compound; case; method; remark; result
sinoite (Si2N2O); Co replacing Si (Co_Si), lowest formation energy configuration for each q; DFT-HSE06; "the supercell may bias an open shell's anisotropy; not checked against measurements"; "change in formation energy per unit tensile biaxial strain in the (001) plane for charge state -2 with the Fermi level at the valence band maximum -237 meV/%; dE^f/dε under [100] uniaxial tension, charge state -2, E_F = E_V -130 meV/%"
parallel bilayer of BN in Ab Ab stacking; under +1% biaxial strain, stacking listed bottom to top, anions in uppercase; rev-vdW-DF2; "not checked against measurements; sensitive to the choice of valence shells"; "energy relative to Ab Bc stacking 26.97 meV per unit cell; distance from the top atomic plane of the lower layer to the bottom atomic plane of the upper layer 3.574 angstrom"
amorphous mixed oxide of indium, gallium and zinc in the atomic proportions 1:1:2; "Zn atom (bonded to 4 O; 3.44 Å from the defect) at an O vacancy holding two H (charge 0; as two H on metals; the missing O was bonded to 3 In and 1 Zn; nearest metals In at 2.1 Å, Zn at 2.3 Å, In at 2.5 Å, In at 2.6 Å and Zn at 3.4 Å)"; LAK on r2SCAN geometries; "such values missed their lab check; a learned potential made the glass; includes a lasting rearrangement of the glass"; ⁶⁷Zn quadrupole coupling constant (C_Q) -16.6 MHz
monoclinic HfO2(010) sandwiched between W(110) electrodes with 5.6 additional O atoms/nm²; "Hf atom (bonded to 6 O at 2.01 to 2.30 Å and 1 N at 2.26 Å; bonded to the added N; 2.7 Å into the monoclinic HfO2(010) from the electrode's outer plane) at interstitial N (1.7 Å into the monoclinic HfO2(010) from the electrode's outer plane) in a stack"; LAK ΔSCF on r2SCAN geometries; "atoms' shifts narrowly missed their lab check; one small model of the interface; atoms move off their sites; a final state screened by an electron from the metal, up to 1 eV under the poorly screened one; the shift's zero is unsure by a few tenths of an eV; the frozen core made Hf's shifts 21% too large in test molecules"; ΔE_B(Hf 4f) with respect to the mean E_B 3 to 5.5 Å from the metal in monoclinic HfO2(010) without the defect -0.84 eV
NH2* on O-precovered Ru(0001), 5.9 O nm⁻²; A = 1.02 nm²; RPBE//rev-vdW-DF2; the same calculation in rev-vdW-DF2 missed its lab check on clean surfaces; "ΔE_form (ref. NH3(g) and H2(g)) 0.07 eV; coverage-induced change in adsorption energy from the clean surface (positive if weaker) 0.25 eV"
one Ar atom on free-standing monolayer h-BN with a triangular nine-atom hole (six B and three N) whose 9 rim atoms each carry one H; at the saddle point for passage through the sheet; r2SCAN+rVV10; -; "perpendicular distance to the sheet mid-plane 0.01 angstrom; lateral dist. to defect center 0.42 angstrom; Bader effective charge of Ar 0.00 e; minimum Ar(guest)–H(sheet) distance 2.37 angstrom; hole enlargement (displacement away from the guest in the sheet plane, averaged over the nearest atoms) 0.08 angstrom; greatest distance by which a membrane atom is displaced 0.34 angstrom"
free pair of neutral bromine and cadmium atoms; zero of energy at infinitely separated atoms, lowest electronic state obtained; scalar-relativistic LDA; not checked against measurements; "V(r = 2.2 Å) -1.654 eV; V(r = 2.4 Å) -2.055 eV"
a-GaZnO (Ga:Zn = 1:5); "Zn atom (neighbours O at 1.95, 1.96, 1.98 and 2.12 Å; nearest metal Zn at 2.75 Å; 2.27 Å from the defect) at an O vacancy (charge +1; the missing O was bonded to 1 Ga and 3 Zn; nearest metals Ga at 1.8 Å, Zn at 2.3 Å, Zn at 2.3 Å, Zn at 2.4 Å and Zn at 3.5 Å)"; LAK on r2SCAN geometries; "a learned potential made the glass; this form is never the stable one in HSE06"; "local s spin magnetization inside the PAW sphere -0.002 electrons; p-orbital spin population in the atom's PAW sphere 0.001 electrons; d spin density integrated over the atom's PAW sphere 0.009 electrons"
rutile SnO2; Ga replacing Sn (Ga_Sn), charge +1, spin 1, about C2v symmetry, nucleus: Ga with 6 O at 1.90 to 2.21 Å, part of the defect, 2.21 Å from the atom with the most spin; DFT-HSE06; the isotropic part lacks core polarization; "isotropic hyperfine parameter a(⁶⁹Ga) -27.0 MHz; Ga-69 dipolar hyperfine constant A_dip (A∥ = A_iso + 2A_dip) 0.63 MHz"
the reaction CHC(O)CC(C)O* + O* → CC(O)CC(C)O* + OH* on Mo(321); -; optB88-vdW//rev-vdW-DF2; not checked against measurements; reaction energy with each species adsorbed separately 0.86 eV
aqueous-phase oxidation of GaCl2(H2O)-SbH2 (a model cluster for GaSb) with H2O2 at the Ga-Sb bond; microsolvated by 3 additional waters, etchant at 1 mol L⁻¹, alternative to the lowest-energy path found, oxidation in a single step; ωB97M-V/C-PCM//B3LYP-D4; "this method missed its lab check; probably too high, as this functional overestimates saddles with a long O-O bond; the metal has fewer neighbors than in many solids, so may react far more easily than its film; the metal may hold too few waters; ωB97M-V's barriers on metals are below measured ones"; maximum Gibbs energy rise from the reactants or any minimum to a later transition state at 25 °C 108.7 kJ/mol
wet-etch step in which aqueous F⁻ breaks the Si-O bond of the SiO2 cluster model Si(OSiH3)2(OH)-OH; associative alternative to the lowest reaction path identified, at 1 M etchant with 3 more explicit waters; LC-ωPBE-D3(BJ)/SMD//B3LYP-D4; this method missed its lab check; maximum Gibbs energy rise from the reactants or any minimum to a later transition state at 25 °C 98.5 kJ/mol